GeNb2O6 (C2/c) by G₀W₀@r2SCAN, with spin-orbit coupling where it matters, at 300 K -> DOS mass of electrons mde from G0W0 quasiparticle bands 4.02 m₀